Calculated properties

rev-vdW-DF2 run on CH3C(C)CH3 adsorbed on Ru(0001) finished: d(C_ads–Ru_surf), shortest = 2.02 Å, longest carbon-carbon bond length in the adsorbate = 1.51 Å
r²SCAN with HSE06 band edges run on rutile TiO2, beryllium incorporated on the titanium sublattice (Be_Ti) finished: maximum stable charge state = 2 e, minimum stable charge state = -2 e
LDA run on Ta-substituted anatase TiO2 with 4 of the Ti atoms replaced and 1 removed in every 16 formula units, most stable arrangement identified, cell fully relaxed at 0 GPa (remark: the same calculation in r2SCAN+rVV10 missed its lab check; the rutile cell can't hold a distortion that may lower it; these methods wrongly put other TiO2 phases below rutile) finished: total energy with respect to the rutile phase = -0.5 meV per formula unit
scalar-relativistic r²SCAN run on pair of neutral K and V atoms in vacuum, energetically lowest electronic state obtained finished: splitting between the two lowest-energy electron configurations found (R = 1.6 Å) = 0.56 eV, splitting between the two lowest-energy electron configurations found (R = 1.8 Å) = 0.15 eV, splitting between the two lowest-energy electron configurations found (R = 2 Å) = 0.11 eV, splitting between the two lowest-energy electron configurations found (R = 2.2 Å) = 0.06 eV, splitting between the two lowest-energy electron configurations found (R = 2.4 Å) = 0.14 eV, splitting between the two lowest-energy electron configurations found (R = 2.6 Å) = 0.25 eV
r²SCAN run on monoclinic (P21/c) Hf0.5Zr0.5O2 with C on 12.5% of the cation sites, stress-free, one quasi-random Hf14Zr14C4O64 cell (remark: not checked against measurements) finished: ε∞ (mean) = 4.35
PBEsol run on Cu_5 cluster on Si(111):H with each top-layer Si atom bonded to one H, most stable configuration found, no reaction with the surface (remark: the same calculation in r2SCAN+rVV10 missed its lab check; a larger cell may hold a lower, longer shape; rests on an intact structure that is metastable against reacting with the surface) finished: E/atom above the bulk metal = 1.37 eV, cohesive energy per atom of the adsorbed cluster, including its bonding to the surface, vs. free atoms (positive = bound) = 2.71 eV, fragmentation energy, N → 3 + 2 atoms, both fragments adsorbed = 1.71 eV
r²SCAN with semicore states run on amorphous InGaZnO4 of low density (5.53 g/cm³), O atom (bonded to 1 In, 2 Ga and 1 Zn at 1.91 to 2.39 Å), defect-free, quenched sample 5 (remark: such values missed their lab check; a learned potential made the glass) finished: ¹⁷O quadrupolar coupling constant C_Q = -2.14 MHz
RPBE-D3//r²SCAN+rVV10 run on hexafluoroacetylacetone (enol) adsorbed on α-quartz SiO2(0001) with 9.7 geminal silanols per nm², undissociated, 0.70 molecules/nm² (remark: the same calculation in r2SCAN+rVV10 missed its lab check) finished: energy of adsorption, negative when adsorption is favorable = -0.34 eV
LAK run on oxygen vacancy defect in an amorphous HfO2 capacitor with top and bottom W(110) electrodes, 1.2 angstrom from the electrode's outer atomic plane at interface no. 1, bonding partners 1 Hf and 3 W, 8.8×10¹³ per square centimetre (remark: one site in one model; only its sign was checked against measurements) finished: ΔΦe, positive for increasing effective work function = 0.09 eV
HSE06 + Boltzmann transport with a constant mean free path run on Ag2ScAl (space group Fm-3m), r2SCAN structure (remark: the same calculation in r2SCAN missed its lab check) finished: 295 K Hall concentration (unsigned, from the mean Hall coefficient) = 1.98 ×10²² cm⁻³, Hall mobility per nm of mean free path at 295 K = 2.13 cm²/(V s)
LAK on r²SCAN geometries run on amorphous InGaZnO_x (In/Ga/Zn molar ratio 3/1/2), H atom (of a hydroxyl; nearest O at 0.999 and 1.68 Å; its O has In at 2.20 Å (which has 6 O), In at 2.23 Å (6 O), In at 2.27 Å (5 O)) at interstitial H (charge +1; as a hydroxyl; nearest metals In at 2.6 Å, In at 2.6 Å, In at 2.7 Å, Ga at 2.8 Å and Ga at 2.9 Å) (remark: such values missed their lab check, which had only other elements; a learned potential made the glass) finished: ²H quadrupole coupling constant C_Q = 0.191 MHz, quadrupolar asymmetry parameter ηQ = 0.07
rev-vdW-DF2 run on Mo(cyclo[CCHCHCHCHCH])(C6H6) adsorbed on Mo(110) precovered with 11.4 O per nm², 1.75 nm² cell (remark: this method missed its lab check on clean surfaces; the layer rearranges into a higher form than its reference, and a lower one may exist; the layer has a lower arrangement that the search missed) finished: formation energy relative to Mo(s), CH4(g) and H2(g) = 11.38 eV
r²SCAN run on CaSi (space group Cmcm), Ca on Si's site paired with one Si vacancy (remark: this method missed its lab check on diffusion in compounds; a lower path may exist; uses lower magnetic states in which it wasn't relaxed) finished: migration energy along a = 2.75 eV, sum of defect formation energy and migration barrier along a, stoichiometric crystal at 300 °C = 6.47 eV, activation energy for migration along [010] = 2.94 eV, b-axis diffusion activation energy, E_f + Em, stoichiometric crystal at 300 °C = 6.65 eV
PBEsol run on P21/c HfO2 with 3.12% of the cations replaced by Ca, charge-balanced by O vacancies at 1.56% site concentration, epitaxial constraint: polar phase (001), biaxial strain +1%, orientation of lowest energy for this phase, 1 SQS, Hf31CaO63 (remark: not checked against measurements) finished: one third of the trace of the static dielectric tensor at fixed strain = 18.7, static κ normal to the film at fixed strain, long axis out-of-plane, 2-fold axis in-plane = 15.7, ε∞ (mean) = 4.90, lowest principal clamped static permittivity ε^S = 15.4, intermediate principal static dielectric constant (strain-clamped) = 20.3, largest principal low-frequency dielectric constant, clamped (fixed strain) = 20.5
r²SCAN+rVV10 run on β-Si3N4(0001) covered with NH2 (6.0 nm⁻²) and NH (6.0 nm⁻²), band of the symmetric N-H stretch of weakly hydrogen-bonded NH2 bonded to Hf and Si (one mode per cell) at the reacting site after the step N-HfCl3* + NH3 → N-HfCl2(NH2)* + HCl (earlier: HfCl4 binds at N-H and loses Cl as HCl), cell area 1.5 nm² (remark: not checked against measurements; the product may have lower forms) finished: surface-normal component of the infrared intensity per cell = 0.9 km/mol
ωB97M-V//ωB97X-D3(BJ) run on gas-phase dissociation ZnMe(NEtMe) → Zn(NEtMe) + CH3 (remark: not checked against measurements) finished: ΔE_diss(0 K) = 3.30 eV
ωB97M-V//ωB97X-D3(BJ) run on gaseous WO2I, name: iododioxotungsten (remark: not checked against measurements; spin-contaminated) finished: electron affinity E(optimized neutral) − E(optimized anion) = 2.66 eV
ωB97M-V without VV10//ωB97X-D3(BJ) run on gaseous GaMe2F, name: fluorodimethylgallium finished: dipole moment = 2.91 D
rev-vdW-DF2 on r²SCAN+rVV10 geometries run on Rh adatom on a free-standing 1H-MoS2 monolayer with two neighbouring V_S2 column vacancies, top and bottom S missing in each (remark: not checked against measurements; leaving the opening costs more) finished: barrier to cross the sheet from its landing position = 1.48 eV
r²SCAN+rVV10 run on Si0.5Ge0.5(100), with OH on each dimer's Si and H on its Ge, on alternate sides of the row, reaction Ge-H* + SiMe3(NMe2) → Ge-SiMe3* + HNMe2 (SiMe3(NMe2) = (dimethylamino)trimethylsilane), 1.22 nm² supercell (remark: this method missed its lab check on barriers; one random arrangement of the alloy) finished: ETS − EIS, with the adsorbed state as initial state (IS) = 1.19 eV, ETS relative to the separated reactants = 0.32 eV
r²SCAN + transition-state theory with r²SCAN vibrations run on TiSi2 (space group Cmcm), stoichiometric compound (remark: this method missed its lab check on diffusion in compounds; leaves out a mechanism that could be faster; a lower path may exist) finished: local Arrhenius slope −kB ∂ln D/∂(1/T) at 300 °C for net-transport, non-tracer D of whole formula units along a = 4.20 eV, log10 of the mass-transport (not tracer) diffusion coefficient of whole formula units in cm²/s at 100 °C along the a axis = -55.6, log10 of the mass-transport (not tracer) diffusion coefficient of whole formula units in cm²/s at 300 °C along the a axis = -35.8, log10 of the mass-transport (not tracer) diffusion coefficient of whole formula units in cm²/s at 400 °C along the a axis = -30.3, frequency factor D0 for net diffusion of complete formula units along [100], not tracer diffusion = 10 cm²/s, activation volume for net-transport (non-tracer) diffusion of whole formula units along the a axis = 1.61 atomic volumes
r²SCAN-D4//ωB97X-D3(BJ) run on gas-phase EI fragmentation AlI2 + e⁻ → [AlI]⁺ + I + 2e⁻ (remark: not checked against measurements) finished: 0 K thermochemical threshold energy = 10.49 eV
PBEsol run on the bcc Mo(110) / 4 atomic planes of rock-salt TaN(001) / bcc Mo(110) junction, listed from the bottom up, matched at 7:5:7 surface cells, strained by up to 0.9%, each crystal's close-packed rows turned from the last one's by 9° then 9° (remark: the same calculation in r2SCAN missed its lab check; an idealized interface) finished: work of adhesion between the TaN and the upper Mo = 3.59 J m⁻²
r²SCAN run on Cl on O's site in amorphous In-Ga-Zn oxide (In:Ga:Zn = 1:3:2) (remark: a learned potential made the glass; not checked against measurements; some of its traps are shallow in r2SCAN, and may ionise in a larger cell) finished: standard deviation of the ε(+1/-1) transition level across defect sites = 0.28 eV
transition-state theory on r²SCAN+rVV10 run on single Ru atom adsorbed on a pseudomorphic Pt bilayer on Ir(111) (remark: not checked against measurements; the added element's arrangement is assumed) finished: adatom hop rate per path along the easy diffusion direction at 25 °C = 3.1e+09 s⁻¹, adatom hop rate per path along the easy diffusion direction at 100 °C = 1.2e+10 s⁻¹, adatom hop rate per path along the easy diffusion direction at 250 °C = 5.4e+10 s⁻¹
r²SCAN+rVV10 run on fluorinated α-Al2O3(0001), with 15.3 bridging F per nm², band of the skeletal bend at Al bonded to three F and three O (mixed with the symmetric Al-F stretch of F bonded to two Al; motion of the slab's own bonds; one mode per cell), cell area 1.4 nm² (remark: less sure, as it couples to atoms that were held) finished: relative contribution of the named vibration to the band = 45 %
HSE06 run on 2H-MoSe2, ruthenium incorporated on the molybdenum sublattice (Ru_Mo) finished: 0–0 transition energy for electron capture starting from charge state +1 = 0.96 eV, structural relaxation energy after a defect of charge +1 captures an electron = 0.19 eV, mean phonon energy Eph for capture of an electron by the +1 charge state = 20 meV, lower limit of the Huang-Rhys parameter for electron capture at q = +1 = 9.7, classical activation energy for non-radiative electron capture by a centre of charge +1 = 0.76 eV, vertical emission energy for radiative electron capture by the +1 state = 0.77 eV
ωB97M-V//ωB97X-D3(BJ) run on gas-phase dissociation Ti(NHMe)(OMe)3⁻ → Ti(OMe)3 + NHMe⁻ (remark: not checked against measurements) finished: ΔE of dissociation at 0 K = 3.11 eV
CCSD(T)//ωB97X-D3(BJ) run on CoCl2⁻ formation through loss of neutral NH3 in DEA to gaseous CoCl2(NH3) (remark: not checked against measurements) finished: 0 K thermochemical threshold energy = -1.35 eV
LDA run on wurtzite AlN containing 16.7 at.% yttrium relative to total cations, zero external stress, random alloy modelled by one Al40Y8N48 SQS (remark: the same calculation in r2SCAN+rVV10 missed its lab check) finished: electromechanical coupling factor kt² = 11.8 %
r²SCAN run on amorphous indium-zinc oxide (1:1 In:Zn), Zn atom (bonded to 4 O at 1.93 to 1.98 Å) (the lower in coupling of 2 such), pristine structure from quench run 3 (remark: such values missed their lab check; a learned potential made the glass) finished: ⁶⁷Zn NQCC (C_Q) = 19.1 MHz, quadrupolar asymmetry parameter ηQ = 0.40
B2GP-PLYP-D3(BJ)//ωB97X-D3(BJ) run on gas-phase dissociative ionization e⁻ + Hf(OMe)4(NHMe2) → Hf(OMe)4 + HNMe2⁺ + 2 e⁻ (remark: not checked against measurements) finished: 0 K thermochemical threshold energy = 8.99 eV